Computed values

tetragonal Al$_{5}$ZnRu$_{4}$ (space group P4/mmm, tetragonal)
functional: r2SCAN meta-GGA
cell volume per atom: 13.5 Å^3/atom